| Crystal | Symmetry | Theory | Result |
|---|---|---|---|
| NiCoCl4 | P2/m | r2SCAN+U | density 3.62 g/cm³; decomposition energy ΔEd (compound minus competing phases) 58 meV/atom |
| Cs2Na2PbTe4 | P42/mcm, tetragonal | DFT (r2SCAN) | density 4.20 g/cm³; decomposition energy ΔEd (compound minus competing phases) 75 meV/atom; E_coh per atom 2.61 eV/atom |
| LiHf2Al3 | R-3m, rhombohedral | DFT (r2SCAN) | density 7.22 g/cm³; decomposition energy ΔEd (compound minus competing phases) 47 meV/atom; E_coh per atom 4.54 eV/atom; D(EF) 0.34 per eV per atom |
| Mn3OF4 | C2/c, monoclinic | r2SCAN+U | density 4.15 g/cm³; decomposition energy ΔEd (compound minus competing phases) 40 meV/atom |
| MgIn2Te2I2 | P3m1, trigonal | r2SCAN+rVV10 | density 5.10 g/cm³; decomposition energy ΔEd (compound minus competing phases) 7 meV/atom; E_coh per atom 2.91 eV/atom |
| La4C3 | I-43d | DFT (r2SCAN) | density 6.38 g/cm³; decomposition energy ΔEd (compound minus competing phases) 163 meV/atom; E_coh per atom 5.61 eV/atom |
| (PF3)(P2O2F4) | P1 | r2SCAN+D4 | density 2.25 g/cm³; decomposition energy ΔEd (compound minus competing phases) 58 meV/atom |
| ReCoB | P-62m, hexagonal | DFT (r2SCAN) | density 14.26 g/cm³; E_coh per atom 6.31 eV/atom; D(EF) 0.512 per eV per atom |
| Y3Pt4Si4 | Immm, orthorhombic | DFT (r2SCAN) | density 9.91 g/cm³; decomposition energy ΔEd (compound minus competing phases) 66 meV/atom; E_coh per atom 6.06 eV/atom; D(EF) 0.31 per eV per atom |
| CuVF4 | I41md, tetragonal | r2SCAN+rVV10 | density 4.52 g/cm³; decomposition energy ΔEd (compound minus competing phases) 110 meV/atom; E_coh per atom 4.66 eV/atom; D(EF) 0.49 per eV per atom |
| AuBe2N | P-3m1, trigonal | DFT (r2SCAN) | density 9.06 g/cm³; E_coh per atom 4.62 eV/atom; D(EF) 0.12 per eV per atom |
| RbCrO2 | P63/mmc, hexagonal | r2SCAN+rVV10 | density 5.50 g/cm³; decomposition energy ΔEd (compound minus competing phases) 17 meV/atom; E_coh per atom 4.66 eV/atom |